crystal & space group & case & theory & work function [eV] \\
\hline
Sr$_3$Ca$_4$Zn(110) slab & P4/mmm & d$_{slab}$ = 8.2 Å & DFT-r2SCAN & 2.65 \\